Simulation summary

Compound; System; Method; Remark; Result
YF3 surface with (010) orientation; ligand transfer F* + TiCl4 → Cl* + TiFCl3, which hands Cl to a top Y atom (originally bonded to 8 F), surface area of 1.66 nm² per cell; HSE06-D3(BJ)//r²SCAN+rVV10; "r2SCAN+rVV10 missed its lab check on barriers; a higher saddle may lie on the way; a lower path may exist; a more strongly bound state lies off this path; the saddle may be that of another motion"; effective barrier including desorption, defined as the largest rise from any state to a later state 1.09 eV
the reaction SiHCl3* → SiCl3* + H* on Si/Ti-terminated Ti5Si3(0001); -; rev-vdW-DF2; "the program warned about an electronic state; it probably has a faster way to split"; "length of the breaking Si-H bond in the transition state 2.09 Å; TS imaginary mode frequency with a frozen slab (absolute value) 64 cm^-1; transition-state net Bader charge of the adsorbate -1.35 e; ZPE(TS) − ZPE(reactant state) -0.05 eV"
a-Al2O3/a-In3GaZn2O8 stack; "O atom (bonded to 1 H at 0.99 Å, 1 Al at 1.94 Å and 1 In at 2.27 Å; bonded to the added H; 0.6 Å into the amorphous In3GaZn2O8 from the interface) at an In vacancy with added H (charge 0; 1.7 Å into the amorphous In3GaZn2O8 from the interface) in a stack"; HSE06 ΔSCF; "atoms' shifts narrowly missed their lab check; one small model of the interface"; change in the same atom's O 1s binding energy on introducing the defect 1.33 eV
4H-SiC; F(C)–B(Si) complex, 4H polytype, charge +1, spin 1/2, on the hexagonal site of Si and the quasi-cubic site of C, about C1 symmetry, nucleus: Si with 4 C at 1.89 to 1.92 Å, 3.11 Å from the atom with the most spin; HSE; "this charge is never the stable one; the isotropic part lacks core polarization"; "²⁹Si principal hyperfine coupling constant (smallest in magnitude) -102 MHz; middle principal silicon-29 HFC value by magnitude -103 MHz; ²⁹Si HF tensor principal value A_ii (largest in magnitude) -105 MHz"
OH-terminated α-cristobalite SiO2(101) with 4.9 OH nm⁻² as single silanols; "reaction O-Al(NMe2)2* + H2O → O-Al(NMe2)(OH)* + HNMe2 (co-reactant's ligand exchange; following O-H* + Al(NMe2)3 → O-Al(NMe2)2* + HNMe2; the grafted Al is bonded to one O and one OH of the surface), in-plane supercell area of 1.63 nm²"; r²SCAN+rVV10; "not checked against measurements; includes a rearrangement after desorption; other bonds change too"; energy required to desorb the gaseous product -0.46 eV
non-crystalline In-Ga oxide of metal composition In:Ga = 1:2; "O atom (neighbours Ga at 1.91 Å (which has 4 O), Ga at 1.95 Å (4 O), In at 2.15 Å (5 O); 1.7 Å from the defect) at an O vacancy (charge +2; the missing O was bonded to 1 In and 2 Ga; nearest metals Ga at 1.8 Å, In at 2.1 Å, Ga at 2.6 Å, Ga at 3.2 Å and In at 3.3 Å)"; r²SCAN ΔSCF; "not checked against measurements; a learned potential made the glass; includes a lasting rearrangement of the glass; without the cell's charged background, about 0.2 eV higher per unit of positive charge"; O 1s BE shift vs. mean O BE of the defect-free film 0.51 eV
RhH(PF3)4(g) + (1/4) O2(g) = Rh(s) + 4 PF3(g) + (1/2) H2O(g); -; optB88-vdW//rev-vdW-DF2; this method missed its lab check, putting depositions too far uphill; "reaction energy from total electronic energies 0.65 eV; Gibbs reaction energy at 200 °C, all gases at 1 bar each -1.95 eV; Gibbs reaction energy at 300 °C, all gases at 1 bar each -2.45 eV; Gibbs reaction energy at 400 °C, all gases at 1 bar each -2.95 eV"
amorphous multicomponent oxide with In, Ga and Zn cations in a mole ratio of 1:3:6; "O atom (of a hydroxyl; neighbours Zn at 1.95 Å (which has 4 O), Zn at 2.02 Å (4 O), Zn at 2.30 Å (5 O); H at 0.974 Å; 0.97 Å from the defect) at interstitial H (charge -1; as a hydroxyl; nearest metals Zn at 2.6 Å, Zn at 2.6 Å, Zn at 2.6 Å, Ga at 2.7 Å and Zn at 2.7 Å)"; LAK ΔSCF on r²SCAN geometries; "a learned potential made the glass; metals trap two of the electrons, and in HSE06 such forms are almost never as stable as charge +1; includes a lasting rearrangement of the glass; without the cell's charged background, about 0.2 eV higher per unit of positive charge"; O 1s BE shift vs. mean O BE of the defect-free film 0.97 eV
2H-WS2 (space group P63/mmc) with Te replacing 1% of the S atoms (3.7×10²⁰ cm⁻³); layered bulk, neutral dopants in a periodic supercell, undoped r2SCAN+rVV10 lattice parameters, without SOC; LAK on r²SCAN+rVV10 geometries; the same calculation in HSE06 missed its lab check; calculated dopant-induced band-gap change ΔE_g between host-derived band edges -0.016 eV
perovskite-type CaTiO3 in which zinc replaces 1 of the titanium atoms and lanthanum replaces 2 of the calcium atoms in 8 formula units; lowest-energy configuration found, zero stress, space group P1, pseudocubic axes a ≤ b ≤ c, single-domain response at 0 K and constant strain; r²SCAN+rVV10 with PBEsol's Born charges and ε∞; "this method missed its lab check; the perovskite cell's tilts and polarity may come from its cation order; the cell is polar, so this may be a frozen ferroelectric's response; r2SCAN+rVV10 overestimates undoped CaTiO3's permittivity"; "mean static relative permittivity 115; total (electronic + ionic) dielectric constant along a 178; total (electronic + ionic) dielectric constant along b 84.9; static permittivity ε_c 83.0"
fluorinated rutile GeO2(110) with 5.6 terminal and 5.6 bridging F per nm²; etch step *GeF2 + *O + HF(g) + HF(g) → *GeF2-F + *O-H + HF(g) (HF splitting its H-F bond over GeF2 and O, with a second HF as the proton's relay), Ge site with starting neighbours O 1.84, O 1.84, O 1.86, O 1.86, F 1.92, F 1.92 Å, cell area 1.07 nm²; RPBE//r²SCAN+rVV10; "not checked against measurements; other bonds change too; sensitive to the slab's thickness; the product isn't quite the equation's"; reverse activation energy relative to the adsorbed products 0.19 eV
non-crystalline Ga-Zn oxide of metal composition Ga:Zn = 5:1; "Ga atom (neighbours O at 1.88, 1.92, 1.96 and 1.97 Å; H at 1.68 Å; nearest metal Zn at 2.78 Å; 1.68 Å from the defect) at an O vacancy with one H 2.3 Å away (charge 0; as H on metal; the missing O was bonded to 3 Ga; the metals nearest to the vacant site are Ga at 1.8 Å, Ga at 2.0 Å, Ga at 2.2 Å, Ga at 3.1 Å and Zn at 3.4 Å)"; LAK on r²SCAN geometries; "a learned potential made the glass; this form is never the stable one in HSE06"; "atomic s spin population ρ_s in the PAW sphere -0.003 electrons; spin-up minus spin-down p occupancy of the atom's PAW sphere 0.001 electrons; n_d↑ − n_d↓ in the atom's PAW sphere 0.006 electrons"